1. C11H7O3Re (P-1): r2SCAN+rVV10 effective mass of holes at an angle of 5° to [01−1] 2.8 m_0, effective mass of holes at an angle of 27° to [011] 11 m_0
2. CaPb3Cl4F4 (P4mm): DFT-r2SCAN effective hole mass parallel to the ab plane 0.85 m_0
3. CH3NH3C4H5O6 (P1): r2SCAN+rVV10 effective mass of holes at an angle of 7° to [101] 4.1 m_0, effective mass of holes at an angle of 21° to [11−1] 7.0 m_0, hole effective mass at 18° from the normal to the ac plane 29 m_0
4. Ti(SO4)2 (R3): DFT-r2SCAN effective hole mass parallel to the ab plane 36 m_0, effective mass of holes in the c direction 8.9 m_0
5. BaZn2Ti2O7 (Imm2): DFT-r2SCAN hole mass along the a-axis 1.6 m_0, hole mass along the b-axis 8.4 m_0
6. Pb4SnPoS4 (R3m): r2SCAN+rVV10 effective hole mass parallel to the ab plane 0.16 m_0, effective mass of holes in the c direction 0.14 m_0
7. apatite-type Sr5V3O12Br: DFT-r2SCAN effective hole mass parallel to the ab plane 10 m_0, effective mass of holes in the c direction 2.0 m_0
8. Mn2(CO3)3 (P1): r2SCAN+U valence-band hole effective mass at an angle of 16° to c 14 m_0
9. Ac(OH)3 (P63/m): DFT-r2SCAN effective hole mass parallel to the ab plane 2.5 m_0, effective mass of holes in the c direction 0.67 m_0
10. Ra3PbSe4 (Cmmm): r2SCAN+rVV10 hole mass along the a-axis 1.1 m_0, effective mass of holes in the c direction 1.3 m_0, hole mass along the b-axis 1.6 m_0
11. CsCuF3 (I4/mcm): DFT-r2SCAN effective hole mass parallel to the ab plane 3.9 m_0, effective mass of holes in the c direction 11 m_0
12. BaY4Si5O17 (P21/m): DFT-r2SCAN effective mass of holes at an angle of 7° to [10−1] 8.9 m_0, effective mass of holes at an angle of 6° to [101] 17 m_0, hole mass along the b-axis 23 m_0